compound, symmetry, case, theory, calculated bandgap energy [eV]
rhombohedral GaAg2PdY4(10-10) slab, R-3m, 5.8 Å film, PBEsol, 0.0